{"formula": "Zr3GeO8", "sg": "Pmmm", "xc": "rigid-ion Morse (force field)", "compression modulus [GPa]": 268}
{"formula": "AuIn2Ni", "sg": "P2/m", "xc": "PET-OMat-S (machine-learned potential)", "compression modulus [GPa]": 87}
{"formula": "Al3Ni3TiW", "sg": "R3m", "xc": "SevenNet-l3i5 (machine-learned potential)", "compression modulus [GPa]": 171}
{"formula": "CoCuZr2", "sg": "Pm", "xc": "PBEsol", "compression modulus [GPa]": 148}
{"formula": "AuPdSn8", "sg": "C222", "xc": "PET-OMat-S (machine-learned potential)", "compression modulus [GPa]": 50}
{"formula": "Nb2VW3", "sg": "Cmmm", "xc": "SevenNet-0 (machine-learned potential)", "compression modulus [GPa]": 249}
{"formula": "CGe3Si2", "sg": "P3m1", "xc": "PET-OMat-S (machine-learned potential)", "compression modulus [GPa]": 82}
{"formula": "O4SiSn", "sg": "R-3m", "xc": "rigid-ion Morse (force field)", "compression modulus [GPa]": 92}